First-principles data

Compound; Symmetry; Method; Mean linear thermal expansion coefficient at 300 K within the full quasi-harmonic approximation (r2SCAN) [10⁻⁶/K]; Proportion of the positive part of the thermal expansion coefficient α at 300 K cancelled by phonons with Grüneisen parameter γ < 0, from the r2SCAN functional [%]
cubic Laves phase lanthanum dialuminide; -; r²SCAN; 12.2; 0.00
Sr2MnAs2; No. 72; r2SCAN+rVV10; 13.9; 0.00